{"compound": "gaseous SeH(hmds)", "system": "name: (bis(trimethylsilyl)amido)hydridoselenium", "method": "ωB97M-V without VV10//ωB97X-D3(BJ)", "electric dipole moment [D]": 0.61}
{"compound": "gaseous Rh(HCOO)(chd)", "system": "chd: 1,3-cyclohexadiene", "method": "ωB97X-D3(BJ)", "electric dipole moment [D]": 2.93}
{"compound": "gaseous Si(OH)3(CH2CH3)", "method": "ωB97X-D3(BJ)", "electric dipole moment [D]": 1.43}
{"compound": "gaseous WH(CH3CH(CH3)O)Cp2", "method": "ωB97X-D3(BJ)", "electric dipole moment [D]": 2.42}